{"formula": "cubic ZrAuIn", "sg": "#216", "case": "-1.5% (111) biaxial strain", "xc": "r2SCAN", "cell length a [Å]": 6.430, "ρ [g/cm^3]": 10.07, "average nearest-neighbor distance [Å]": 2.774, "distance from indium to the closest atom in its first coordination shell [Å]": 2.775, "distance from In to its farthest first-shell neighbor [Å]": 2.813, "relative change in the (111) interplanar spacing [%]": 1.139}